Computed values

r2SCAN+D4 gives a neutral vacancy on the Br sublattice (V_Br) in tetragonal K3OBr (P4/mbm, #127) (supercell size: 30 atoms, reference: pure elements) a formation energy of 4.66 eV. GGA-PBEsol predicts that a neutral vacancy on the Ga sublattice (V_Ga) in orthorhombic Ti2GaGe3 (Amm2, #38) (supercell size: 54 atoms, reference: pure elements) has a formation energy of 1.38 eV.